First-principles data

Crystal & Symmetry & Method & Result \\
\hline
BaB4S7 & No. 31 & DFT-r2SCAN & Ba 5p orbital occupancy per atom 6.0; VBM-referenced center of mass of the occupied Ba 5p partial DOS -11.89 eV; B 2p orbital occupancy per atom 2.3; S 3p orbital occupancy per atom 4.4; VBM-referenced center of mass of the occupied S 3p partial DOS -3.04 eV \\
Al8Cu4U & No. 139 & DFT-r2SCAN & U 6d orbital occupancy per atom 3.3; EF-referenced center of mass of the occupied U 6d partial DOS -3.16 eV; U 5f orbital occupancy per atom 3.1; EF-referenced center of mass of the occupied U 5f partial DOS -0.61 eV; Cu 3d orbital occupancy per atom 9.7; EF-referenced center of mass of the occupied Cu 3d partial DOS -4.24 eV \\
Tl3AsCl6 & No. 14 & r²SCAN+rVV10 & Tl 6s orbital occupancy per atom 1.9; VBM-referenced center of mass of the occupied Tl 6s partial DOS -3.76 eV; Tl 6p orbital occupancy per atom 0.8; As 4s orbital occupancy per atom 2.0; VBM-referenced center of mass of the occupied As 4s partial DOS -9.71 eV; As 4p orbital occupancy per atom 2.2 \\
Au4MgCa & No. 191 & DFT-r2SCAN & Au 5d orbital occupancy per atom 9.8; EF-referenced center of mass of the occupied Au 5d partial DOS -4.44 eV \\
Re6Eu4O19 & No. 197 & DFT-r2SCAN & O 2p orbital occupancy per atom 4.8; EF-referenced center of mass of the occupied O 2p partial DOS -4.95 eV \\
ScKGeBr6 & No. 163 & r²SCAN+rVV10 & Br 4p orbital occupancy per atom 5.4; VBM-referenced center of mass of the occupied Br 4p partial DOS -2.05 eV \\
LaAg4Ga2 & Cmmm & DFT-r2SCAN & Ga 4s orbital occupancy per atom 1.2; EF-referenced center of mass of the occupied Ga 4s partial DOS -6.78 eV; Ga 4p orbital occupancy per atom 2.5; EF-referenced center of mass of the occupied Ga 4p partial DOS -2.51 eV \\
C2H8ClNS & P21/c & r²SCAN+rVV10 & C 2p orbital occupancy per atom 2.9; VBM-referenced center of mass of the occupied C 2p partial DOS -5.16 eV; H 1s orbital occupancy per atom 0.6; VBM-referenced center of mass of the occupied H 1s partial DOS -5.85 eV; N 2p orbital occupancy per atom 3.8; VBM-referenced center of mass of the occupied N 2p partial DOS -7.56 eV \\
BaRh2Sn2 & Fddd & DFT-r2SCAN & Sn 5p orbital occupancy per atom 2.8; EF-referenced center of mass of the occupied Sn 5p partial DOS -2.92 eV \\
double perovskite MgLaNaTeO6 & - & DFT-r2SCAN & Te 5p orbital occupancy per atom 1.2; VBM-referenced center of mass of the occupied Te 5p partial DOS -5.10 eV; O 2p orbital occupancy per atom 5.1; VBM-referenced center of mass of the occupied O 2p partial DOS -2.00 eV \\
LaYFe10 & Pmmm & DFT-r2SCAN & La 5d orbital occupancy per atom 2.6; EF-referenced center of mass of the occupied La 5d partial DOS -2.34 eV; La 4f orbital occupancy per atom 0.2; EF-referenced center of mass of the occupied La 4f partial DOS -1.59 eV; Y 4d orbital occupancy per atom 2.3; EF-referenced center of mass of the occupied Y 4d partial DOS -2.25 eV \\
Ga2NiPr & No. 65 & DFT-r2SCAN & Ga 4p orbital occupancy per atom 2.3; EF-referenced center of mass of the occupied Ga 4p partial DOS -2.47 eV \\